Simulation summary

Crystal & Case & Method & Remark & Result \\
\hline
Si2Ga-coordinated O replacing an N dangling-bond atom near the Si₃N₄/GaN interface on the polar faces of GaN & 1.3 Å into the amorphous Si3N4 from interface 1, the Ga face, (0001), of GaN against Si3N4 & HISS & one site in one model; shallow levels aren't counted & thermodynamically stable charge state for all Fermi levels in the GaN gap 0.00 e \\
α-quartz SiO₂ & K at an interstitial site (Kᵢ), charge 0, spin 1/2, about C1 symmetry, nucleus: Si with 4 O at 1.68 to 1.75 Å, with the most spin & HSE06 & this charge is never the stable one; the isotropic part lacks core polarization & smallest-magnitude principal value of the ²⁹Si hyperfine tensor -1119 MHz; middle principal silicon-29 HFC value by magnitude -1128 MHz; ²⁹Si principal hyperfine coupling constant of largest magnitude -1254 MHz \\